{"formula": "LiFe5Ni2N2", "sg": "I4/mmm", "xc": "a learned potential, on a structure that the potential relaxed and DFT didn't", "volume by a learned potential, on a structure that it relaxed and DFT didn't [Å³ per atom]": 10.58, "formation energy by a learned potential, on a structure that it relaxed and DFT didn't [eV per atom]": -0.087, "energy above rivals by a learned potential, on a structure that it relaxed and DFT didn't [meV per atom]": 50}
{"formula": "SrYCuH₆", "sg": "I4mm", "xc": "r²SCANh", "formation energy [eV per atom]": -0.51}